{"formula": "germanium vacancy (V_Ge) near the interface of SiO2 with (001)-oriented Si0.5Ge0.5 biaxially strained to match silicon", "case": "6.2 Å from interface 2 on the Si0.5Ge0.5 side, at a site with 2 Ge and 2 Si nearest neighbours", "xc": "hybrid DFT (HSE06)", "remark": "one site in one model; not converged with the cell's size; this method missed its lab check", "trap energy ET − Ev in Si0.5Ge0.5 band-edge reference, vertical transition 0 → -1 [eV]": 0.36, "E(q = -1, geometry of q = 0) − E(q = -1, relaxed geometry) [eV]": 0.17, "trap energy ET − Ev in Si0.5Ge0.5 band-edge reference, vertical transition -1 → 0 [eV]": 0.02, "E(q = 0, geometry of q = -1) − E(q = 0, relaxed geometry) [eV]": 0.17, "ΔQ between the relaxed geometries of charge states 0 and -1 [amu^½ Å]": 2.5}
{"formula": "a Si vacancy near the interface of pseudomorphic Si0.5Ge0.5 on Si(001)", "case": "4.8 Å into the Si from interface 1, at a site bonded to 4 Si", "xc": "hybrid DFT (HSE06)", "remark": "one site in one model; this method missed its lab check", "trap energy ET − Ev in Si0.5Ge0.5 band-edge reference, vertical transition 0 → -1 [eV]": 0.44, "E(q = -1, geometry of q = 0) − E(q = -1, relaxed geometry) [eV]": 0.21, "trap energy ET − Ev in Si0.5Ge0.5 band-edge reference, vertical transition -1 → 0 [eV]": -0.05, "E(q = 0, geometry of q = -1) − E(q = 0, relaxed geometry) [eV]": 0.28, "ΔQ between the relaxed geometries of charge states 0 and -1 [amu^½ Å]": 6.3}